Computed values

At the r2SCAN level, a (001) film of ZrAg4 (about 14 Å thick ({110} on the underlying cubic axes)) shows a D(E) averaged from about 0.2 eV below to about 0.2 eV above E$_{F}$ of 0.438 states/eV per atom.